Simulation summary

1. LaTiTa3O11 in C2: r²SCAN electron effective mass for density of states calculations 9.2 mₑ, Nc at 300 K 7e+20 cm⁻³, E_CB2 − E_CB1 0.01 eV, hole effective mass mp* 3.9 mₑ, m*_DOS,h 4.1 mₑ, valence band effective density of states Nv at 300 K 2.1e+20 cm⁻³